DFT results

crystal, system, method, remark, charge state of lowest formation energy over the whole Ge band gap [e]
oxygen vacancy (V_O) in the vicinity of the Al2O3/Ge(001) interface, "a-Al2O3 region, 0.4 Å from interface 1 (top face of Ge(001) facing Al2O3)", HISS, one site in one model; shallow levels aren't counted, 0.00
a Ge dangling bond (backed by two Ge and one O) with Sb in place of the Ge near the interface of GeO2 on Ge(001), 0.8 Å into the Ge from interface 1, HISS, one site in one model; shallow levels aren't counted, 0.00